DFT results

Ca1 Cl5 Ge1 K1 (space group C2/c, #15) by r2SCAN+rVV10 → electron effective mass for density of states calculations 3.3 m_0, electron effective density of states (Nc) at 300 K 1.5e+20 cm^-3, ΔE to next CB 0.05 eV, hole effective mass m$_{p}$* 1.8 m_0, m*$_{DOS}$,h 5.7 m_0, N$_{v}$ at 300 K 3.4e+20 cm^-3